Th2AlH4 (I4/mcm)
functional: r2SCAN
unscreened plasma energy of free electrons: 3.37 eV
least unscreened plasma energy over polarisations: 2.96 eV
lowest plasmon: 15.68 eV
plasmonic quality −ε1/ε2 at 633 nm: 0.21
sunlight absorbed by an opaque piece: 43 %
daylight through a 10 nm film: 25 %

CaAu2In5 (Immm)
functional: r2SCAN
unscreened plasma energy of free electrons: 5.00 eV
least unscreened plasma energy over polarisations: 4.41 eV
lowest plasmon: 10.90 eV
plasmonic quality −ε1/ε2 at 633 nm: 0.65
sunlight absorbed by an opaque piece: 29 %
daylight through a 10 nm film: 15 %

Sr2Zn3InSn4 (P-4m2)
functional: r2SCAN
unscreened plasma energy of free electrons: 4.62 eV
least unscreened plasma energy over polarisations: 1.08 eV
lowest plasmon: 11.96 eV
sunlight absorbed by an opaque piece: 40 %
daylight through a 10 nm film: 16 %
width of hyperbolic range: 0.71 eV

Hf2TiAuC (P4/mmm)
functional: r2SCAN
unscreened plasma energy of free electrons: 3.00 eV
least unscreened plasma energy over polarisations: 2.85 eV
lowest plasmon: 13.69 eV
sunlight absorbed by an opaque piece: 52 %
daylight through a 10 nm film: 24 %
width of hyperbolic range: 0.00 eV

Cu7Al (Fm-3m)
functional: r2SCAN
unscreened plasma energy of free electrons: 7.91 eV
lowest plasmon: 11.21 eV
plasmonic quality −ε1/ε2 at 633 nm: 1.8
sunlight absorbed by an opaque piece: 21 %
daylight through a 10 nm film: 41 %
mean interband ε2 from 800 to 2500 nm: 24

LaTl2Sn (P4/mmm)
functional: r2SCAN
unscreened plasma energy of free electrons: 6.15 eV
least unscreened plasma energy over polarisations: 5.99 eV
lowest plasmon: 11.35 eV
plasmonic quality −ε1/ε2 at 633 nm: 0.87
sunlight absorbed by an opaque piece: 28 %
daylight through a 10 nm film: 25 %

MgZn2Ga2 (I4/mmm)
functional: r2SCAN
unscreened plasma energy of free electrons: 7.45 eV
least unscreened plasma energy over polarisations: 5.60 eV
lowest plasmon: 13.21 eV
plasmonic quality −ε1/ε2 at 633 nm: 0.13
sunlight absorbed by an opaque piece: 31 %
daylight through a 10 nm film: 13 %

Nb4SiSb2 (I4/mcm)
functional: r2SCAN
unscreened plasma energy of free electrons: 3.12 eV
least unscreened plasma energy over polarisations: 2.66 eV
lowest plasmon: 19.74 eV
sunlight absorbed by an opaque piece: 47 %
daylight through a 10 nm film: 20 %
width of hyperbolic range: 0.00 eV

Ti2Rh2Zn3 (C2/m)
functional: r2SCAN
unscreened plasma energy of free electrons: 2.92 eV
least unscreened plasma energy over polarisations: 2.77 eV
lowest plasmon: 13.31 eV
sunlight absorbed by an opaque piece: 46 %
daylight through a 10 nm film: 21 %
width of hyperbolic range: 0.00 eV

Sr2Mg3Zn4Al (P-4m2)
functional: r2SCAN
unscreened plasma energy of free electrons: 4.94 eV
least unscreened plasma energy over polarisations: 3.54 eV
lowest plasmon: 10.92 eV
plasmonic quality −ε1/ε2 at 633 nm: 0.83
sunlight absorbed by an opaque piece: 29 %
daylight through a 10 nm film: 37 %

Nb4AlC3 (P6_3/mmc)
functional: r2SCAN
unscreened plasma energy of free electrons: 3.06 eV
least unscreened plasma energy over polarisations: 2.14 eV
lowest plasmon: 22.31 eV
sunlight absorbed by an opaque piece: 45 %
daylight through a 10 nm film: 15 %
width of hyperbolic range: 0.00 eV

Rb2MnI6 (Fm-3m)
functional: r2SCAN+U+rVV10
unscreened plasma energy of free electrons: 1.65 eV
lowest plasmon: 1.48 eV
width of clear window above plasmon: 0.00 eV
sunlight absorbed by an opaque piece: 76 %
daylight through a 10 nm film: 90 %
mean interband ε2 from 800 to 2500 nm: 8.0

Y3Zn2Ge4 (C2/m)
functional: r2SCAN
unscreened plasma energy of free electrons: 2.90 eV
least unscreened plasma energy over polarisations: 2.19 eV
lowest plasmon: 15.07 eV
sunlight absorbed by an opaque piece: 45 %
daylight through a 10 nm film: 22 %
width of hyperbolic range: 0.00 eV

YNi4B2 (P4_2/mnm)
functional: r2SCAN
unscreened plasma energy of free electrons: 3.95 eV
least unscreened plasma energy over polarisations: 2.71 eV
lowest plasmon: 17.17 eV
plasmonic quality −ε1/ε2 at 633 nm: 0.35
sunlight absorbed by an opaque piece: 36 %
daylight through a 10 nm film: 23 %

Sc6PtAs2Se3 (C2/m)
functional: r2SCAN
unscreened plasma energy of free electrons: 2.58 eV
least unscreened plasma energy over polarisations: 1.90 eV
lowest plasmon: 17.25 eV
sunlight absorbed by an opaque piece: 58 %
daylight through a 10 nm film: 50 %
width of hyperbolic range: 0.00 eV

La2Rh4PdGe3 (P-4m2)
functional: r2SCAN
unscreened plasma energy of free electrons: 3.07 eV
least unscreened plasma energy over polarisations: 2.01 eV
lowest plasmon: 14.33 eV
plasmonic quality −ε1/ε2 at 633 nm: 0.11
sunlight absorbed by an opaque piece: 43 %
daylight through a 10 nm film: 27 %

PdPt2Cu (R-3m)
functional: r2SCAN
unscreened plasma energy of free electrons: 6.87 eV
least unscreened plasma energy over polarisations: 4.88 eV
plasmonic quality −ε1/ε2 at 633 nm: 0.84
sunlight absorbed by an opaque piece: 25 %
daylight through a 10 nm film: 23 %
width of hyperbolic range: 0.00 eV

Sc3CuN (Imma)
functional: r2SCAN
unscreened plasma energy of free electrons: 2.51 eV
least unscreened plasma energy over polarisations: 2.27 eV
lowest plasmon: 12.78 eV
sunlight absorbed by an opaque piece: 56 %
daylight through a 10 nm film: 34 %
width of hyperbolic range: 0.00 eV

Ho3Pt2Ga9 (Immm)
functional: r2SCAN
unscreened plasma energy of free electrons: 4.11 eV
least unscreened plasma energy over polarisations: 2.82 eV
lowest plasmon: 14.91 eV
sunlight absorbed by an opaque piece: 42 %
daylight through a 10 nm film: 18 %
width of hyperbolic range: 0.01 eV

Sc6RhAl5 (Cmmm)
functional: r2SCAN
unscreened plasma energy of free electrons: 2.23 eV
least unscreened plasma energy over polarisations: 2.02 eV
lowest plasmon: 14.50 eV
plasmonic quality −ε1/ε2 at 633 nm: 0.01
sunlight absorbed by an opaque piece: 43 %
daylight through a 10 nm film: 22 %

Rh2AuGa (P4/mmm)
functional: r2SCAN
unscreened plasma energy of free electrons: 5.80 eV
least unscreened plasma energy over polarisations: 4.56 eV
plasmonic quality −ε1/ε2 at 633 nm: 0.07
sunlight absorbed by an opaque piece: 36 %
daylight through a 10 nm film: 22 %
width of hyperbolic range: 0.00 eV

Y2AgZn2 (C2/m)
functional: r2SCAN
unscreened plasma energy of free electrons: 2.79 eV
least unscreened plasma energy over polarisations: 2.27 eV
lowest plasmon: 12.24 eV
plasmonic quality −ε1/ε2 at 633 nm: 0.76
sunlight absorbed by an opaque piece: 36 %
daylight through a 10 nm film: 38 %

AuGeP2 (I-42d)
functional: r2SCAN
unscreened plasma energy of free electrons: 3.92 eV
lowest plasmon: 17.44 eV
sunlight absorbed by an opaque piece: 54 %
daylight through a 10 nm film: 46 %
width of hyperbolic range: 0.00 eV
mean interband ε2 from 800 to 2500 nm: 15

Rh2ZnSn2 (P4/mbm)
functional: r2SCAN
unscreened plasma energy of free electrons: 3.90 eV
least unscreened plasma energy over polarisations: 3.48 eV
lowest plasmon: 15.31 eV
plasmonic quality −ε1/ε2 at 633 nm: 0.02
sunlight absorbed by an opaque piece: 47 %
daylight through a 10 nm film: 30 %